First-principles data

[GGA-PBE] InPbTe2 in P4/mmm, (110) surface plane, 12.6 Å film: work function = 4.27 eV